When the gas-phase dissociative ionization e⁻ + Zn(CH2SiMe3)Cl → ZnCl⁺ + CH2SiMe3 + 2 e⁻ is calculated with PBE0-D3(BJ)//ωB97X-D3(BJ) (remark: not checked against measurements), the reaction threshold energy from thermochemistry at 0 K is 12.11 eV.

When the formation of the Ta(SiCl$_{3}$)Cl$_{3}$⁺/Cl⁻ ion pair (cation rearranged) in electron collisions with free Ta(SiCl$_{3}$)Cl$_{4}$ molecules is calculated with ωB97M-V//ωB97X-D3(BJ) (remark: not checked against measurements), the reaction threshold energy from thermochemistry at 0 K is 7.44 eV.

We ran B2GP-PLYP-D3(BJ)//ωB97X-D3(BJ) on electron-impact ion-pair formation from gas-phase IrCl2Br giving IrCl2⁺ and Br⁻ (remark: not checked against measurements) and found that its reaction threshold energy from thermochemistry at 0 K is 8.76 eV.

We ran ωB97M-V//ωB97X-D3(BJ) on the gas-phase dissociative electron attachment e⁻ + Sn(OMe)3 → Sn(OMe)2 + OCH3⁻ (remark: not checked against measurements) and found that its reaction threshold energy from thermochemistry at 0 K is -0.32 eV.

We ran ωB97M-V//ωB97X-D3(BJ) on the gas-phase dissociative ionization e⁻ + SiF(NH2)2 → Si(NH2)2⁺ + F + 2 e⁻ (remark: not checked against measurements) and found that its reaction threshold energy from thermochemistry at 0 K is 12.67 eV.

We ran ωB97M-V//ωB97X-D3(BJ) on e + FeBr(CO)$_{3}$ → Br + Fe(CO)$_{3}$+ + 2e (dissociative ionization, gas phase) (remark: not checked against measurements; far from the other functionals; a ground state's spin is unsure) and found that its reaction threshold energy from thermochemistry at 0 K is 9.69 eV.

We ran B2GP-PLYP-D3(BJ)//ωB97X-D3(BJ) on the gas-phase dissociative electron attachment e⁻ + ZrCl(NH2) → Zr(NH2)⁻ + Cl (remark: not checked against measurements; a ground state's spin is unsure; spin-contaminated) and found that its reaction threshold energy from thermochemistry at 0 K is 4.84 eV.

When the gas-phase dissociative electron attachment e⁻ + C2F5CH=CH2 → CH2CHCF2 + CF3⁻ (parent molecule: 3,3,4,4,4-pentafluoro-1-butene) is calculated with PBE0-D3(BJ)//ωB97X-D3(BJ) (remark: not checked against measurements), the reaction threshold energy from thermochemistry at 0 K is 1.74 eV.

We ran PBE0-D3(BJ)//ωB97X-D3(BJ) on the gas-phase ion-pair formation e⁻ + TiCl3(OiPr) → TiCl3⁻ + OiPr⁺ (rearranged) + e⁻ (remark: not checked against measurements) and found that its reaction threshold energy from thermochemistry at 0 K is 7.64 eV.

When the gas-phase dissociative ionization e⁻ + Rh(CO)(CNMe) → Rh(CNMe)⁺ + CO + 2 e⁻ (CNMe: methyl isocyanide) is calculated with r²SCAN-D4//ωB97X-D3(BJ) (remark: not checked against measurements), the reaction threshold energy from thermochemistry at 0 K is 8.73 eV.

We ran r²SCAN-D4//ωB97X-D3(BJ) on the gas-phase dissociative ionization e⁻ + Ta(CH2Ph)Cl4 → Ta(CH2Ph)Cl3 + Cl⁺ + 2 e⁻ (remark: not checked against measurements) and found that its reaction threshold energy from thermochemistry at 0 K is 16.91 eV.

We ran CCSD(T)//ωB97X-D3(BJ) on the gas-phase dissociative ionization e⁻ + GaMe(iBu) → Ga(iBu) + CH3⁺ + 2 e⁻ (remark: not checked against measurements) and found that its reaction threshold energy from thermochemistry at 0 K is 11.25 eV.

When the gas-phase dissociative ionization e⁻ + CH2FCF2 → CH2FCF + F⁺ + 2 e⁻ (parent molecule: 1,1,2-trifluoroethyl radical) is calculated with r²SCAN-D4//ωB97X-D3(BJ) (remark: not checked against measurements), the reaction threshold energy from thermochemistry at 0 K is 22.43 eV.

When the gas-phase dissociative ionization e⁻ + H2SO4 → HOSO3 + H⁺ + 2 e⁻ (parent molecule: sulfuric acid) is calculated with ωB97M-V//ωB97X-D3(BJ) (remark: not checked against measurements), the reaction threshold energy from thermochemistry at 0 K is 18.11 eV.

We ran r²SCAN-D4//ωB97X-D3(BJ) on the gas-phase dissociative ionization e⁻ + Pd(allyl)(OH) → Pd(allyl) + OH⁺ + 2 e⁻ (remark: not checked against measurements) and found that its reaction threshold energy from thermochemistry at 0 K is 16.58 eV.

We ran ωB97M-V//ωB97X-D3(BJ) on e + GaClBr → Br + GaCl+ + 2e (dissociative ionization, gas phase) (remark: not checked against measurements) and found that its reaction threshold energy from thermochemistry at 0 K is 11.29 eV.

We ran ωB97M-V//ωB97X-D3(BJ) on the gas-phase dissociative electron attachment e⁻ + MoO2Cl(NEt2) → MoO2(NEt2)⁻ + Cl (remark: not checked against measurements; far from the other functionals) and found that its reaction threshold energy from thermochemistry at 0 K is 2.63 eV.

We ran B2GP-PLYP-D3(BJ)//ωB97X-D3(BJ) on the gas-phase ion-pair formation e⁻ + CF3COMe → CF3C(O)CH2⁺ (rearranged) + H⁻ + e⁻ (parent molecule: 1,1,1-trifluoroacetone) (remark: not checked against measurements) and found that its reaction threshold energy from thermochemistry at 0 K is 13.17 eV.

We ran ωB97M-V//ωB97X-D3(BJ) on the gas-phase dissociative electron attachment e⁻ + Se(NH2)(NEtMe) → Se(NEtMe) + NH2⁻ (remark: not checked against measurements) and found that its reaction threshold energy from thermochemistry at 0 K is 1.54 eV.

We ran ωB97M-V//ωB97X-D3(BJ) on the gas-phase dissociative electron attachment e⁻ + AuCl(C2H4) → Au(C2H4)⁻ (as loosely held pieces) + Cl (remark: not checked against measurements; unsure, as CCSD(T) disagrees) and found that its reaction threshold energy from thermochemistry at 0 K is 2.91 eV.

We ran ωB97M-V//ωB97X-D3(BJ) on the gas-phase dissociative ionization e⁻ + InMe3(PMe3) → InMe2(PMe3)⁺ + CH3 + 2 e⁻ (remark: not checked against measurements) and found that its reaction threshold energy from thermochemistry at 0 K is 7.60 eV.

When the gas-phase dissociative electron attachment e⁻ + TaCl2(OEt) → TaCl2⁻ + OEt is calculated with ωB97M-V//ωB97X-D3(BJ) (remark: not checked against measurements; spin-contaminated; a ground state's spin is unsure; a structure keeps a stray imaginary mode), the reaction threshold energy from thermochemistry at 0 K is 3.45 eV.

When the SiF$_{3}$⁺ + NH$_{2}$ + 2e⁻ channel in electron ionization of gas-phase SiF$_{3}$(NH$_{2}$) is calculated with r²SCAN-D4//ωB97X-D3(BJ) (remark: not checked against measurements), the reaction threshold energy from thermochemistry at 0 K is 14.04 eV.

We ran B2GP-PLYP-D3(BJ)//ωB97X-D3(BJ) on the gas-phase ion-pair formation e⁻ + AlMe2(OPh) → AlMe2⁺ + OPh⁻ + e⁻ (remark: not checked against measurements) and found that its reaction threshold energy from thermochemistry at 0 K is 8.26 eV.

When the gas-phase dissociative electron attachment e⁻ + Rh(C5Me5)(CO) → Rh(C5Me5)⁻ + CO is calculated with PBE0-D3(BJ)//ωB97X-D3(BJ) (remark: not checked against measurements; a ground state's spin is unsure), the reaction threshold energy from thermochemistry at 0 K is 1.61 eV.

We ran B2GP-PLYP-D3(BJ)//ωB97X-D3(BJ) on the gas-phase dipolar dissociation e⁻ + RuF(CO) → RuF⁻ + CO⁺ + e⁻ (remark: not checked against measurements) and found that its reaction threshold energy from thermochemistry at 0 K is 14.81 eV.

When the gas-phase dissociative electron attachment e⁻ + ZrCl2(NEt2) → ZrCl2 + NEt2⁻ is calculated with PBE0-D3(BJ)//ωB97X-D3(BJ) (remark: not checked against measurements), the reaction threshold energy from thermochemistry at 0 K is 3.42 eV.

When the reaction AsO$_{2}$I(g) + e⁻ → AsOI⁺(g) + O⁻(g) + e⁻ is calculated with B2GP-PLYP-D3(BJ)//ωB97X-D3(BJ) (remark: not checked against measurements), the reaction threshold energy from thermochemistry at 0 K is 11.04 eV.

We ran PBE0-D3(BJ)//ωB97X-D3(BJ) on the gas-phase dissociative ionization e⁻ + InMe2(CF3) → InMe2⁺ + CF3 + 2 e⁻ (remark: not checked against measurements) and found that its reaction threshold energy from thermochemistry at 0 K is 8.44 eV.

When the electron-induced loss of a singly charged bromine cation from gas-phase CoCl$_{2}$Br leaving neutral CoCl$_{2}$ and 2 free electrons is calculated with CCSD(T)//ωB97X-D3(BJ) (remark: not checked against measurements; some of this molecule's thresholds have a large triples correction), the reaction threshold energy from thermochemistry at 0 K is 12.95 eV.

We ran r²SCAN-D4//ωB97X-D3(BJ) on the gas-phase dissociative ionization e⁻ + TaCl3(NMe2) → TaCl3⁺ + NMe2 + 2 e⁻ (remark: not checked against measurements) and found that its reaction threshold energy from thermochemistry at 0 K is 11.16 eV.

We ran CCSD(T)//ωB97X-D3(BJ) on e + GeCl$_{3}$ → Cl + GeCl$_{2}$+ + 2e (dissociative ionization, gas phase) (remark: not checked against measurements) and found that its reaction threshold energy from thermochemistry at 0 K is 12.04 eV.